* calcium indium aluminum oxide (Ca2InAlO5) [Cmc21]: r2SCAN shear modulus 62.6 GPa, Young's modulus 156 GPa, Poisson ratio 0.25, density 4.61 g/cm³, hydrostatic bulk modulus 83.7 GPa, universal anisotropy index 1.8